First-principles data

compound	theory	shortest Ru-Ru contact [Å]
symmetric tilt boundary on the (10-19) plane of hcp ruthenium, rotation axis [1-210]	r2SCAN meta-GGA	2.44